Calculated properties

[optB88-vdW//rev-vdW-DF2] Rh(acac)(CO)2 adsorbed on Rh(111) precovered with 3.8 CO per nm², 1.57 nm² cell, acac: acetylacetonate (remark: the same calculation in rev-vdW-DF2 missed its lab check on clean surfaces): chemisorption or physisorption energy (negative if bound) = -3.59 eV, change in adsorption energy relative to the clean surface (positive = weaker binding) = -0.31 eV
[rev-vdW-DF2] clean (001) surface of monoclinic HfO₂, ordered monolayer of the carboxylic acid C12H24O3 (R-COOH → RCOO* + H*, R = 11-hydroxyundecyl, H* on a surface anion) (remark: not checked against measurements; the surface may rebuild to a lower form; a small difference, which magnifies errors; at one density or more, includes a rearrangement of the surface): grafting energy per additional molecule between grafting densities of 2.53 and 3.79 nm⁻² (negative = favourable) = -3.1 eV
[HSE06] normal Si–Si bond plus one extra O atom near the interface of SiO₂ with Si₀.₇₅Ge₀.₂₅(001) pseudomorphically strained to Si, 1.6 Å into the Si0.75Ge0.25 from interface 1 (remark: one site in one model): net magnetic moment (spin only) in charge state 0 = 0.00 μB, distance from the O atom to its nearest bonded neighbor, Si, in the 0 charge state = 1.640 Å, q_IAO(O), charge state 0 = -0.91 e
[r2SCAN with HSE06 band edges] CuAu-ordered Ga₀.₅Al₀.₅As, Rh replacing Al, an ordered alloy (remark: less sure for a partly filled d or f shell; a charge may not be stable): (2+/+) defect level above the top of the valence band = 0.25 eV, (2+/+) defect level below the bottom of the conduction band = 1.60 eV, (−/2−) defect level above the top of the valence band = 1.79 eV, (−/2−) defect level below the bottom of the conduction band = 0.06 eV
[RPBE//rev-vdW-DF2] the reaction Ti(CH3)2Cp2(g) + 18 SiH2Cl2(g) → TiSi2(s) + 16 SiCl2(g) + 12 CH4(g) + 4 HCl(g) (remark: this method missed its lab check, putting depositions too far uphill): reaction energy from total electronic energies = 9.42 eV, reaction free energy ΔG(T = 200 °C, pi = 1 bar for each gas) = 1.03 eV, reaction free energy ΔG(T = 300 °C, pi = 1 bar for each gas) = -0.90 eV, reaction free energy ΔG(T = 400 °C, pi = 1 bar for each gas) = -2.80 eV
[HSE06-D3(BJ)//r2SCAN+rVV10] bare Ge(111)-(2×2) surface with adatoms, reaction PH2C(CH3)3(g) → PH2* + C(CH3)3* (dissociative adsorption; PH2 goes to the Ge rest atom and C(CH3)3 to the Ge adatom) at an adatom and the nearest rest atom (bare Ge and bare Ge), 1.66 nm² cell (remark: not checked against measurements; other bonds change too): reaction energy ΔE, separated reactants → product = -1.46 eV
[DD-PBE0 on HSE06 geometries] beta-gallium sesquioxide (C2/m, No. 12), Sr replacing Ga, charge 0, spin 1/2, on the Ga site with 6 O at a mean 2.00 Å, about C1 symmetry, nucleus: Ga with 4 O at 1.82 to 1.86 Å, 2.92 Å from the atom with the most spin (remark: a lower, rearranged state exists): ⁶⁹Ga quadrupole coupling constant = 12.7 MHz, N↑ − N↓ in the atom's Voronoi cell = -0.005 electrons
[r2SCAN+rVV10] silicon adatom on free-standing single-layer 1T-SnS₂ (remark: the adatom has sunk in, nearly as a split interstitial; the carrier is lower when delocalised; the same atoms are lower as another defect; such values missed their lab check): (−/2−) defect level above the top of the valence band = 2.62 eV, (−/2−) defect level below the bottom of the conduction band = -0.67 eV, ε(-1/-2) vs. vacuum = -4.49 eV